Simulation summary

MS2 run on orthorhombic Sr2Si finished: hole effective mass mh* harmonically averaged over directions = 0.387 m_0
PET-OMat-S (machine-learned potential) run on SrCuTeO6 in P-31c, +2.4% biaxial strain in the (0001) plane finished: cell volume per atom = 14.4 Å^3/atom
PBEsol run on NiCr3 in #223, biaxial ε∥ = -0.5%, (001) plane finished: cell volume per atom = 10.9 Å^3/atom
r2SCAN run on In2CO in #166, biaxial ε∥ = +1.6%, (0001) plane finished: cell volume per atom = 15.2 Å^3/atom
N12-SX run on Al2Ga2NAs3 in #115, +2.25% (001) biaxial strain, out-of-plane dimension fixed finished: calculated energy gap = 1.30 eV
r2SCAN run on Mg4HgSe2Te3 in #160, +1.6% strain along [11-20], no Poisson relaxation finished: calculated lowest direct bandgap = 1.144 eV
PBEsol run on InPt6Ni in #123, biaxial ε∥ = -1%, (100) plane finished: cell volume per atom = 14.8 Å^3/atom
PBEsol+DMFT run on ZnMnSrSb in #129 (remark: not the ground state) finished: calculated energy gap = 0.00 eV
r2SCAN run on ScHfCoZn in P4mm, no spin (remark: doubtful: it includes the strain energy of another functional's geometry) finished: energy relative to the ferromagnetically initialized state = 228.7 meV per Co atom
PET-OMat-S (machine-learned potential) run on GaIn6N7 in #146, uniaxial strain ∥ [1-100]: +1.2% finished: total energy per atom referenced to zero strain = 1.093 meV atom⁻¹, uniaxial stress (+ tensile, − compressive) = 1.924 GPa
HSE06+D3 run on C10H8N2S2 in P21/c, at 4 GPa finished: longest S bond length in the first coordination shell = 1.732 Å, ΔV/V0 = -17.96 %
PBEsol+D3(BJ) run on AlGaPAs in #156, biaxial ε∥ = +1.5%, (0001) plane finished: cell volume per atom = 21.7 Å^3/atom
GLLB-SC run on B7As3Sb4 in R3 (remark: doubtful: the k-points may have missed a band edge, or a crossing of bands) finished: calculated lowest direct bandgap = 2.469 eV
rev-vdW-DF2 run on Li2N2C2SO in #6 finished: cell volume per atom = 15.0 Å^3/atom
OFR2 run on HfNb3O6 in R-3 (remark: doubtful: it includes the strain energy of another functional's geometry) finished: formation energy per atom = -2.79 eV atom⁻¹
HISS run on PtSrH4 in #71 finished: polycrystalline transverse sound velocity = 1.715 km s⁻¹, θD from elastic constants = 247.0 K